Computed values

Ca_Al–Ge_Al in alpha-Al2O3 (charge -1, spin 1/2, about C3 symmetry, nucleus: Al with 6 O at 1.85 to 2.00 Å, 3.54 Å from the atom with the most spin, mean of 3 alike) was studied in HSE06 (remark: this charge is never the stable one; the isotropic part lacks core polarization), where its ²⁷Al isotropic hyperfine coupling constant equals 3.71 MHz and its ²⁷Al dipolar hyperfine coupling b (A∥ = a_iso + 2b) equals 0.71 MHz.
an extra carbon atom in an interstitial position near the Al2O3/SiC(0001) boundary (4H polytype) (1.1 Å into the amorphous Al2O3 from interface 1, the Si face, (0001), of 4H-SiC against Al2O3, bonded to 1 Al + 2 O at charge +2, bonded to 3 Al + 1 O at charge -2) was studied in HISS (remark: one site in one model; includes a wider rearrangement of the stack; the same calculation in HSE06 missed its lab check), where its thermodynamic charge-state transition energy (+2/+1) measured from the valence band top of 4H-SiC equals 1.72 eV and its thermodynamic charge-state transition energy (+1/0) measured from the valence band top of 4H-SiC equals 1.74 eV.
Within HSE06, an O vacancy in amorphous In2O3 (mean over 14 sites with 3 In around the O site, Fermi level at the conduction band minimum, against ½O2) (remark: a learned potential made the glass; not checked against measurements) is found to have a formation energy at charge +2 of 1.79 eV.
Within r²SCAN with semicore states, an O atom (bonded to 3 In and 1 Ga at 1.93 to 2.37 Å) in amorphous InGaO_x (In/Ga = 1/2) (defect-free, quenched sample 4) (remark: such values missed their lab check; a learned potential made the glass) is found to have a ¹⁷O NMR quadrupolar coupling parameter C_Q of 2.55 MHz.
Within LAK on r²SCAN geometries, a Ga atom (bonded to 4 O; to 5 O without the defect; 3.23 Å from the defect) at an O vacancy with one H 2.2 Å away (charge -1; as H on metal; the missing O was bonded to 1 Ga and 2 Zn; the metals nearest to the vacant site are Zn at 1.6 Å, Ga at 1.7 Å, Zn at 1.7 Å, Zn at 2.7 Å and Zn at 3.3 Å) in InGaZnO4 with an amorphous structure (remark: such values missed their lab check; a learned potential made the glass; it may ionize in a larger cell; metals trap two of the electrons, and in HSE06 such forms are almost never as stable as charge +1) is found to have a ⁷¹Ga quadrupole coupling C_Q (eQV_zz/h) of -12.5 MHz.
Within HSE06, an O atom (bonded to 1 H at 1.05 Å, 1 Ga at 1.87 Å and 1 In at 2.14 Å; bonded to the added H; 5.9 Å into the amorphous In3GaZn2O8 from the interface) at interstitial H (charge +1; 6.2 Å into the amorphous In3GaZn2O8 from the interface) in a stack of a-HfO2 on a-In3GaZn2O8 (remark: one small model of the interface) is found to have an oxygen partial atomic charge (IAO scheme, ground state) of -0.76 e.
adsorbed CH3N(CH3)CH2CH on Co/Si-terminated CoSi2(110) was studied in RPBE//rev-vdW-DF2 (remark: the same calculation in rev-vdW-DF2 missed its lab check), where its E_f [CH4(g)/NH3(g)/H2(g) reference] equals 4.53 eV.
the gas-phase proton-transfer reaction Ir(CH3O)2F4 + CH3OH → Ir(CH3O)3F3 + HF was studied in ωB97X-D3(BJ), where its quartet-path activation entropy (298 K, 1 bar) relative to the isolated reactants equals -141.0 J/(mol K) and its ΔZPE‡ (quartet path, from separated reactants) equals -9.1 kJ/mol.
Within r²SCAN+rVV10, the etch step *NH + HF(g) → F (held as an anion, near the surface but with no covalent bond to it) + *NH-H (HF splitting its H-F bond) on AlN(10-10) passivated with a single NH2 on every outermost Al and a single H on every outermost N (0.93 nm² cell) is found to have a pre-reaction highest occupied energy level of the slab with respect to vacuum of -5.28 eV and a lowest unoccupied level of the slab relative to the vacuum level before reaction of -1.14 eV.
Within r²SCAN molecular dynamics, the recoil ejection of AlF from the surface of initially bare Al(111), then modified (added F: 7.3 per nm²) (kick along the outward normal to the group AlF as a whole, which has 3 Al-F bonds to the surface and whose Al lies 1.58 Å below the highest atom, 0.83 nm² cell at 0 K, one trajectory after a recoil of 9.413 eV) is found to have a net restoring force F acting on the recoiling AlF at 8.52 fs of 5.98 eV/Å, a net restoring force F acting on the recoiling AlF at 19.58 fs of 5.18 eV/Å, a net restoring force F acting on the recoiling AlF at 32.18 fs of 3.82 eV/Å, a net restoring force F acting on the recoiling AlF at 53.89 fs of -0.07 eV/Å, a net restoring force F acting on the recoiling AlF at 78.13 fs of 0.69 eV/Å and a net restoring force F acting on the recoiling AlF at 104.22 fs of -0.03 eV/Å.
Sr on Hf's site next to Ti on Hf's site in HfZrO4 (Pc) (polar orthorhombic phase, Hf and Zr in alternate (001) planes, charge -1, spin 1/2, about C1 symmetry, nucleus: Hf with 7 O at 2.03 to 2.27 Å, 2.08 Å from the atom with the most spin) was studied in DD-PBE0 on HSE06 geometries (remark: this charge is never the stable one), where its spin density integrated over the atom's Voronoi cell equals -0.013 electrons.
Within HSE06, B_Si–N_O in hafnon (HfO4Si) (charge +3, spin 1/2, about C1 symmetry, nucleus: N with 1 O at 1.17 Å, part of the defect and with the most spin) is found to have a ¹⁴N isotropic hyperfine coupling constant of 21.1 MHz, an axial part b of the ¹⁴N hyperfine interaction (A∥ = a_iso + 2b) of 42.6 MHz, a ¹⁴N quadrupole coupling constant e²qQ/h of 7.44 MHz, a quadrupole asymmetry parameter of 0.36, a spin density integrated over the atom's Voronoi cell of 0.712 electrons and an atomic s spin population ρs (PAW sphere) of 0.016 electrons.